Computed values

DFT-r2SCAN gives Nb4Ge2CN [P-3m1] a plasma energy of 4.62 eV, an rms band velocity at the Fermi level of 5.81 ×10⁵ m/s, a resistivity–mean free path product (ρλ) of 14.3 ×10⁻¹⁶ Ω m², an ωp,min of 4.50 eV, a highest plasma frequency ωp in any direction of 4.85 eV and a best-axis ρλ of 13.8 ×10⁻¹⁶ Ω m².